Q: What does CCSD(T)//ωB97X-D3(BJ) give for the gas-phase dissociative ionization e⁻ + BCpCl2 → BCpCl⁺ + Cl + 2 e⁻ (remark: not checked against measurements)?
A: The thermodynamic threshold energy at 0 K is 10.08 eV.

Task: estimate the rev-vdW-DF2 result for the bond scission of adsorbed CHC(O)CF2O that gives CHC(CF2)O* and O* on copper (111).
Answer: transition-state C–O bond length for the bond being broken 2.31 Å, magnitude of the TS imaginary frequency with the slab atoms held fixed 220 cm⁻¹, q_Bader(ads) at the TS -1.59 e and change in forward activation energy on including zero-point energy -0.04 eV

Q: What does LAK on r²SCAN geometries give for a Zn atom (neighbours O at 1.91, 2.10, 2.13, 2.16 and 2.18 Å; nearest metal Ga at 2.81 Å; 2.59 Å from the defect) at interstitial H (charge 0; as H on metal; nearest metals Zn at 2.0 Å, Ga at 2.3 Å, Ga at 2.5 Å, Zn at 2.6 Å and Zn at 2.7 Å) in amorphous InGaZnO4 (remark: a learned potential made the glass; the structure isn't a minimum in HSE06; this form is never the stable one in HSE06)?
A: The Ns↑ − Ns↓ in the atom's PAW sphere is -0.002 electrons, the atomic p spin population (PAW sphere) is -0.002 electrons and the d-orbital spin population in the atom's PAW sphere is 0.003 electrons.

Task: estimate the HSE06 on r²SCAN geometries result for an additional Zn atom dissolved in a-SiC:H (42% H) (Fermi level at the middle of the band gap) (remark: not checked against measurements; the glass is a bond-switching model; no lower charge was tried).
Answer: most stable charge state 0.00 e